1. LaYOs$_{4}$ (space group Pmma), superlattice period 2 + 2: HSE density of states within about 0.4 eV of the Fermi level 0.682 states/eV per atom
2. Ti6TlInN2 (space group P4/mmm), 2 + 2 superlattice: GGA-PBEsol density of states within about 0.4 eV of the Fermi level 1.091 states/eV per atom
3. La2Ni2SnSiN2 (space group P21/m), 2 + 2 superlattice: LDA density of states within about 0.4 eV of the Fermi level 0.433 states/eV per atom
4. VAgAu (space group C2/m), superlattice period 2 + 2: r²SCAN density of states within about 0.4 eV of the Fermi level 0.567 states/eV per atom
5. HfZrNi2Cu2Al2 (space group P-3m1), 2 + 2 superlattice: GGA-PBEsol density of states within about 0.4 eV of the Fermi level 0.508 states/eV per atom
6. ordered PtIn$_{1.5}$Ga$_{0.5}$ (space group Pn$\bar{3}$m): GGA-PBEsol (remark: doubtful) density of states within about 0.4 eV of the Fermi level 0.352 states/eV per atom
7. PtAg$_{3}$ (space group Pm$\bar{3}$m): r²SCAN (remark: doubtful) density of states within about 0.4 eV of the Fermi level 0.258 states/eV per atom
8. B2 MgY (space group Pm$\bar{3}$m): HSE density of states within about 0.4 eV of the Fermi level 0.854 states/eV per atom
9. AmOBr (space group P4/nmm): TM (remark: doubtful) density of states within about 0.4 eV of the Fermi level 1.325 states/eV per atom, spin polarisation near the Fermi level 100 %
10. TiMoCu (space group P4/nmm): r²SCAN+SOC density of states within about 0.4 eV of the Fermi level 0.523 states/eV per atom
11. MnVRh$_{2}$ (space group P4/mmm), superlattice period 2 + 2: GGA-PBEsol (remark: not the ground state) density of states within about 0.4 eV of the Fermi level 1.197 states/eV per atom, spin polarisation near the Fermi level 9.35 %, largest spin moment on one atom 1.802 μB
12. Co$_{2}$Cu (space group I4/mmm): OFR2 density of states within about 0.4 eV of the Fermi level 0.845 states/eV per atom, spin polarisation near the Fermi level -61.84 %, largest spin moment on one atom 1.612 μB
13. Ta$_{3}$Ti$_{3}$Ge$_{2}$ (space group R32), superlattice period 1 + 1: GGA-PBEsol density of states within about 0.4 eV of the Fermi level 1.217 states/eV per atom
14. Ti$_{2}$Zn$_{3}$Rh$_{3}$ (space group R$\bar{3}$m), superlattice period 1 + 1: OFR2 density of states within about 0.4 eV of the Fermi level 0.850 states/eV per atom
15. PdAg$_{2}$Au$_{2}$ (space group Pmmm), superlattice period 1 + 1: LDA density of states within about 0.4 eV of the Fermi level 0.329 states/eV per atom
16. ZrTiAl6 (space group P4/nmm), 2 + 2 superlattice: r²SCAN+rVV10 density of states within about 0.4 eV of the Fermi level 0.297 states/eV per atom